DFT results

Q: What does LDA on r²SCAN+rVV10 geometries give for a vacuum-separated Hf₀.₅Zr₀.₅O₂ (111) slab containing 6 cation planes and constructed from the non-centrosymmetric orthorhombic structure (space group Pca2_1) (polar axis c, Hf and Zr in alternate planes, 1×2 cell, with 2 × (OH⁻ added on the positive face and H⁺ added on the negative face), doped with 2 La for Hf and 1 O vacancy per 91 Å² cell, dopants in the outermost cation layer at the polarization's negative face) (remark: not checked against measurements; includes a lasting rearrangement of the host)?
A: The E_sol (from h-La₂O₃, releasing m-HfO₂) is -1.139 eV per La.